Simulation summary

compound; symmetry; method; C33 [GPa]; C44 [GPa]; Poisson's ratio (Voigt–Reuss–Hill average); isotropic aggregate VP [km s⁻¹]; polycrystalline transverse sound velocity [km s⁻¹]; Debye temperature from elastic constants [K]
ScInS2; R-3m; DFT-PBEsol; 111.3; 28.21; 0.258; 4.728; 2.701; 321.0
Rb2InBiCl6; R3; DFT-PBEsol; 15.48; 8.04; 0.362; 2.603; 1.209; 124.8